First-principles data

interstitial H near the interface of pseudomorphic Ge on Si(001), 7.3 Å into the Ge from interface 1, bonded to 2 Ge at charge +1, bonded to 1 Ge at charge -1 by hybrid DFT (HSE06) (remark: one site in one model; a metastable level; a charge may be bound only by the small cell; this method missed its lab check) → +1/0 trap level above the germanium valence band edge 0.25 eV, (+1/0) charge transition level below the CBM of Ge 0.20 eV, +1/0 trap level above the silicon valence band edge 1.21 eV, (+1/0) charge transition level below the CBM of Si -0.08 eV
monoclinic O$_{2}$Zr, N on the O site paired with Sc on the Zr site (N$_{O}$–Sc$_{Zr}$), in its lowest form at each charge by DD-r2SCAN (remark: the pair may not be bound; not checked against measurements) → lowest eigenvalue of the elastic dipole tensor in charge state -2, with the Fermi level at the VBM (positive for lattice expansion) 0.8 eV, intermediate principal double-force moment of the defect (elastic dipole, positive = expansive), charge -2, Fermi level at the top of the valence band 2.0 eV, maximum principal elastic dipole, charge -2, E$_{F}$ − E$_{VBM}$ = 0 (positive for expansion) 10.9 eV
Fe on Ga's site near the interface of amorphous Al2O3 on amorphous InGaZnO4, 0.4 Å into the amorphous InGaZnO4 from interface 2, at a site bonded to 5 O by hybrid DFT (HSE06) (remark: one site in one model; this method missed its lab check) → one third of the trace of the 57Fe hyperfine tensor A, atom with the most spin, charge state 0 -19.8 MHz
stack of HfO$_{2}$ (monoclinic, (010) orientation) between TiN(001) electrodes with its oxygen content raised by 3.7 atoms/nm², O atom (bonded to 3 Hf at 2.01 to 2.15 Å; 2.7 Å from the defect's centre; 4.3 Å into the monoclinic HfO2(010) from the electrode's outer plane) at N on O's site (2.1 Å into the monoclinic HfO2(010) from the electrode's outer plane) in a stack by PBEsol ΔSCF on r2SCAN geometries (remark: atoms' shifts narrowly missed their lab check; one small model of the interface; the shift's zero is unsure by a few tenths of an eV) → O 1s CLS vs. the average BE 3–5.5 Å from the metal in defect-free m-HfO$_{2}$(010) -0.40 eV, initial-state component of the O 1s CLS vs. the mean line in pristine m-HfO$_{2}$(010) at 3–5.5 Å from the metal -0.32 eV, final-state (screening) component of the O 1s binding-energy shift with respect to the mean peak position 3–5.5 Å from the metal in monoclinic HfO$_{2}$(010) without the defect -0.08 eV